Y2PtGe (#11) was studied in r2SCAN meta-GGA (remark: metallic, and in good metals electrons carry most of the heat), where its bulk over shear modulus equals 2.01, its longitudinal sound speed equals 4.43 km/s, its transverse sound speed equals 2.42 km/s, its mean sound speed equals 2.70 km/s, its Debye temperature equals 284 K and its minimum lattice thermal conductivity equals 0.64 W/(m K).
cubic antiperovskite Sr3SnO was studied in r2SCAN+rVV10, where its bulk over shear modulus equals 1.22, its longitudinal sound speed equals 4.65 km/s, its transverse sound speed equals 2.91 km/s, its mean sound speed equals 3.20 km/s, its Debye temperature equals 319 K and its minimum lattice thermal conductivity equals 0.65 W/(m K).
Within r2SCAN meta-GGA, MgRhCuIn (#216) (remark: metallic, and in good metals electrons carry most of the heat) is found to have a bulk over shear modulus of 3.36, a longitudinal sound speed of 4.60 km/s, a transverse sound speed of 2.12 km/s, a mean sound speed of 2.39 km/s, a Debye temperature of 285 K and a minimum lattice thermal conductivity of 0.79 W/(m K).
RbCa2Nb3O10 (#123) was studied in r2SCAN meta-GGA, where its bulk over shear modulus equals 2.92, its longitudinal sound speed equals 5.77 km/s, its transverse sound speed equals 2.80 km/s, its mean sound speed equals 3.14 km/s, its Debye temperature equals 385 K and its minimum lattice thermal conductivity equals 1.1 W/(m K).
Within r2SCAN meta-GGA, ScMoB3 (Cmcm) (remark: metallic, and in good metals electrons carry most of the heat) is found to have a bulk over shear modulus of 1.12, a longitudinal sound speed of 9.73 km/s, a transverse sound speed of 6.22 km/s, a mean sound speed of 6.83 km/s, a Debye temperature of 946 K and a minimum lattice thermal conductivity of 2.7 W/(m K).
BaAg2PdF6 (#12) was studied in r2SCAN meta-GGA, where its bulk over shear modulus equals 3.68, its longitudinal sound speed equals 3.70 km/s, its transverse sound speed equals 1.65 km/s, its mean sound speed equals 1.86 km/s, its Debye temperature equals 220 K and its minimum lattice thermal conductivity equals 0.61 W/(m K).
Within r2SCAN+rVV10, Ba2MgAs2 (Cmc21) is found to have a bulk over shear modulus of 1.66, a longitudinal sound speed of 3.88 km/s, a transverse sound speed of 2.24 km/s, a mean sound speed of 2.49 km/s, a Debye temperature of 233 K and a minimum lattice thermal conductivity of 0.46 W/(m K).
Within r2SCAN+rVV10, ordered Cd0.5Zn0.5Te (#8) is found to have a bulk over shear modulus of 2.57, a longitudinal sound speed of 3.52 km/s, a transverse sound speed of 1.78 km/s, a mean sound speed of 2.00 km/s, a Debye temperature of 189 K and a minimum lattice thermal conductivity of 0.40 W/(m K).
Within r2SCAN+rVV10, Ba3Sb4 (#43) is found to have a bulk over shear modulus of 1.94, a longitudinal sound speed of 3.10 km/s, a transverse sound speed of 1.72 km/s, a mean sound speed of 1.91 km/s, a Debye temperature of 167 K and a minimum lattice thermal conductivity of 0.31 W/(m K).
Within r2SCAN+rVV10, C12H14N4 (P-1) is found to have a bulk over shear modulus of 1.93, a longitudinal sound speed of 4.72 km/s, a transverse sound speed of 2.61 km/s, a mean sound speed of 2.91 km/s, a Debye temperature of 436 K and a minimum lattice thermal conductivity of 1.4 W/(m K).
Within r2SCAN meta-GGA, Ba8In6O17 (#12) is found to have a bulk over shear modulus of 2.35, a longitudinal sound speed of 4.67 km/s, a transverse sound speed of 2.44 km/s, a mean sound speed of 2.73 km/s, a Debye temperature of 311 K and a minimum lattice thermal conductivity of 0.78 W/(m K).
BaLaAu2Sn2 (#164) was studied in r2SCAN meta-GGA (remark: metallic, and in good metals electrons carry most of the heat), where its bulk over shear modulus equals 2.08, its longitudinal sound speed equals 3.25 km/s, its transverse sound speed equals 1.76 km/s, its mean sound speed equals 1.96 km/s, its Debye temperature equals 190 K and its minimum lattice thermal conductivity equals 0.40 W/(m K).